Calculated properties

Q: What does DFT-r2SCAN give for α-PbO2-type germania?
A: The density is 6.35 g/cm³, the energy above competing phases is 36 meV/atom and the cohesive energy is 4.97 eV/atom.
Measurements on GeO2 (phase not stated) find a density of 4.2 g/cm³ and a cohesive energy of 5.01 eV per atom (heats of formation).

Q: What does DFT-r2SCAN give for Zr2RuPdP2 in P2_1/m?
A: The density is 8.02 g/cm³, the energy above competing phases is -39 meV/atom, the cohesive energy is 5.99 eV/atom and the states at Fermi level is 0.14 per eV per atom.

Task: estimate the DFT-r2SCAN result for RbNaAl2GeSi in P4/nmm.
Answer: density 3.01 g/cm³, cohesive energy 3.11 eV/atom and states at Fermi level 0.143 per eV per atom

Task: estimate the DFT-r2SCAN result for AcGaSi in P2_13.
Answer: density 7.05 g/cm³, cohesive energy 4.26 eV/atom and states at Fermi level 0.129 per eV per atom

Task: estimate the DFT-r2SCAN result for CaIF in P4/nmm.
Answer: density 4.13 g/cm³, energy above competing phases -1 meV/atom and cohesive energy 4.46 eV/atom

Q: What does DFT-r2SCAN give for CaRh2B2 in Fddd?
A: The density is 6.19 g/cm³, the energy above competing phases is -39 meV/atom, the cohesive energy is 5.75 eV/atom and the states at Fermi level is 0.16 per eV per atom.

Q: What does DFT-PBE give for Y5Si3H in P6_3/mcm (no spin)?
A: The density is 4.53 g/cm³, the cohesive energy is 4.84 eV/atom and the states at Fermi level is 0.55 per eV per atom.

Task: estimate the optB86b-vdW result for PtTeIBr in P2_1/m.
Answer: density 7.95 g/cm³, energy above competing phases -22 meV/atom and states at Fermi level 0.02 per eV per atom

Task: estimate the DFT-r2SCAN result for Heusler MgPd2Sb.
Answer: density 8.72 g/cm³, energy above competing phases 31 meV/atom, cohesive energy 3.71 eV/atom and states at Fermi level 0.30 per eV per atom

Q: What does DFT-r2SCAN give for CaLa3H11 in R3m?
A: The density is 4.39 g/cm³, the energy above competing phases is 6 meV/atom and the cohesive energy is 3.32 eV/atom.

Q: What does DFT (LDA) give for Ti2Mo5S13 in R3?
A: The density is 5.00 g/cm³ and the states at Fermi level is 0.20 per eV per atom.

Task: estimate the r2SCAN+rVV10 result for Th2RuSnGe2 in Imm2.
Answer: density 9.88 g/cm³, energy above competing phases 147 meV/atom, cohesive energy 5.81 eV/atom and states at Fermi level 0.37 per eV per atom

Task: estimate the DFT-PBE result for D022 NbPd3 in I4/mmm.
Answer: density 10.97 g/cm³, energy above competing phases -111 meV/atom, cohesive energy 4.97 eV/atom and states at Fermi level 0.50 per eV per atom

Task: estimate the DFT-r2SCAN result for ordered RuGe0.5Si0.5 in Fm-3m.
Answer: density 9.67 g/cm³, energy above competing phases 60 meV/atom, cohesive energy 5.68 eV/atom and states at Fermi level 0.14 per eV per atom

Q: What does DFT-r2SCAN give for PtRh2Te2 in Cmcm?
A: The density is 11.71 g/cm³, the cohesive energy is 4.45 eV/atom and the states at Fermi level is 0.57 per eV per atom.

Q: What does r2SCAN+rVV10 give for BaMg2Bi2 in P-3m1?
A: The density is 5.93 g/cm³, the energy above competing phases is -98 meV/atom and the cohesive energy is 2.98 eV/atom.
As measured, it has a density of 5.95 g/cm³ (Al2CaSi2 type, X-ray density).